First-principles data

At the PBE+SOC level, cubic CNb shows a density of states within about 0.2 eV of the Fermi level of 0.368 states/eV per atom and a mean Fermi velocity of 7.986 10⁵ m/s.
According to DFT-PBE, SrZrPt2Ga2 [Imm2] (at 0.5 GPa) has a density of states within about 0.2 eV of the Fermi level of 0.598 states/eV per atom.
At the DFT-PBEsol level, P$_{4}$Ta$_{3}$V [Pmm2, #25] shows a density of states within about 0.2 eV of the Fermi level of 0.195 states/eV per atom.
According to WC, MoRu2 [Fd-3m] has a density of states within about 0.2 eV of the Fermi level of 1.407 states/eV per atom.
According to DFT-PBEsol, AuCuSb$_{4}$Y$_{2}$ [P-4m2, #115] (+1% biaxial strain in the (001) plane) has a density of states within about 0.2 eV of the Fermi level of 0.308 states/eV per atom, an energy relative to the unstrained cell of 1.372 meV/atom and a mean in-plane stress, positive in tension of 1.015 GPa.
At the PW91 level, Si$_{7}$Sn$_{3}$ [R3m, #160] (remark: doubtful) shows a density of states within about 0.2 eV of the Fermi level of 0.060 states/eV per atom.
According to rev-vdW-DF2, C$_{2}$TaTi [Pmmn, #59] (+4.5% shear strain between [001] and [100]) has a density of states within about 0.2 eV of the Fermi level of 0.308 states/eV per atom, an energy relative to the unstrained cell of 17.23 meV/atom and a shear stress of 11.49 GPa.
According to DFT-PBEsol, B1 CTi (at 5 GPa) has a density of states within about 0.2 eV of the Fermi level of 0.148 states/eV per atom and a mean Fermi velocity of 5.645 10⁵ m/s.
According to DFT-PBE, A15 AlMo$_{3}$ [Pm-3n, #223] (+1.2% biaxial strain in the (001) plane) has a density of states within about 0.2 eV of the Fermi level of 0.460 states/eV per atom.
According to DFT-PBEsol, CuSnTi [P6$_{3}$mc, #186] (remark: doubtful) has a density of states within about 0.2 eV of the Fermi level of 0.554 states/eV per atom.
According to revPBE, TiIrO4 [I-4m2] has a density of states within about 0.2 eV of the Fermi level of 0.590 states/eV per atom.
According to DFT-PBE, F$_{6}$PdPt [R-3, #148] has a density of states within about 0.2 eV of the Fermi level of 1.181 states/eV per atom, a shear modulus (Hill average) of 7.02 GPa, a Young's modulus (Hill average) of 19.32 GPa, an elastic constant C11 of 31.96 GPa, an elastic constant C12 of 13.74 GPa and an elastic constant C13 of 28.45 GPa.
At the DFT (LDA) level, InPbS$_{2}$ [P4/mmm, #123] shows a density of states within about 0.2 eV of the Fermi level of 0.295 states/eV per atom and a mean Fermi velocity of 6.189 10⁵ m/s.
According to LDA (VWN), AgAl$_{5}$ [P2/m, #10] (remark: doubtful: the k-mesh, or the interpolation on it, may be too coarse) has a density of states within about 0.2 eV of the Fermi level of 0.386 states/eV per atom.
According to DFT (LDA), CuO$_{2}$Zn [P-4m2, #115] has a density of states within about 0.2 eV of the Fermi level of 0.589 states/eV per atom.
At the LAK level, TaNbN2 [P-6m2] (-1% biaxial strain in the (0001) plane) shows a density of states within about 0.2 eV of the Fermi level of 0.149 states/eV per atom.
At the DFT-r2SCAN level, NbO$_{6}$Sr$_{2}$Ti [I4/m, #87] (+2% uniaxial strain along [100]) shows a density of states within about 0.2 eV of the Fermi level of 0.220 states/eV per atom, an energy relative to the unstrained cell of 3.539 meV/atom and a uniaxial stress, positive in tension of 4.725 GPa.
According to DFT-PBEsol, WMoRu5Ir [Amm2] (+2.4% shear strain between [100] and [001]) has a density of states within about 0.2 eV of the Fermi level of 0.847 states/eV per atom, an energy relative to the unstrained cell of 4.981 meV/atom and a shear stress of 4.745 GPa.
According to vdW-DF-cx, AuCd3 [Pm-3m] (+0.8% biaxial strain in the (001) plane) has a density of states within about 0.2 eV of the Fermi level of 0.288 states/eV per atom.
At the DFT (LDA) level, AuGa$_{3}$ [Fm-3m, #225] shows a density of states within about 0.2 eV of the Fermi level of 0.321 states/eV per atom and a mean Fermi velocity of 11.16 10⁵ m/s.
At the DFT-PBE level, Ag$_{3}$Ge [Pm-3m, #221] shows a density of states within about 0.2 eV of the Fermi level of 0.336 states/eV per atom, a mean Fermi velocity of 10.02 10⁵ m/s, a Drude plasma energy (mean over directions) of 7.360 eV and a resistivity times mean free path, ρλ (mean over directions) of 9.748 10⁻¹⁶ Ω m².
At the TPSS level, In$_{2}$LaSn [P4/mmm, #123] (+1.5% biaxial strain in the (110) plane, other dimensions held) (remark: doubtful: the k-mesh, or the interpolation on it, may be too coarse) shows a density of states within about 0.2 eV of the Fermi level of 0.634 states/eV per atom and a mean Fermi velocity of 4.837 10⁵ m/s.
According to DFT (LDA), C$_{2}$Ge$_{2}$Si$_{3}$Sn [Cm, #8] (+1% biaxial strain in the (001) plane, other dimensions held) has a density of states within about 0.2 eV of the Fermi level of 0.051 states/eV per atom.
According to WC, B2 AuMg [Pm-3m, #221] (+1.5% biaxial strain in the (111) plane) has a density of states within about 0.2 eV of the Fermi level of 0.291 states/eV per atom and a mean Fermi velocity of 13.26 10⁵ m/s.